Simulation summary

When an N atom (in C2H6N; bonded to 2 C, and to Hf of the surface) of the adsorbed product of the step HfCp(NMe2)3 → Hf(C5H5)(NMe2)2* + NMe2* on clean monoclinic HfO2(-111) surface (coverage 0.76 per nm²) is calculated with r2SCAN on r2SCAN+rVV10 geometries (remark: the product may have lower forms), the Bader atomic charge q(N) in the electronic ground state is -1.29 e, the QTAIM charge of N in the presence of the core hole, including the hole's charge is -1.19 e and the adsorbate Bader electron gain in the core-hole state (overstates charge transfer) is 0.28.

We ran r2SCAN on r2SCAN+rVV10 geometries on an N atom (bonded to 2 C and Zr, and to Ru of the surface; one of 2 alike) of intact adsorbed Zr(NMe2)4 on Ru(0001)-p(2×2)-O (θ = 1/4, hcp sites) (coverage 0.99 per nm²) and found that its Bader atomic charge q(N) in the electronic ground state is -1.17 e, its QTAIM charge of N in the presence of the core hole, including the hole's charge is -1.16 e, its adsorbate Bader electron gain in the core-hole state (overstates charge transfer) is 0.60 and its difference between the highest and lowest initial-state N 1s shifts of like atoms is 0.11 eV.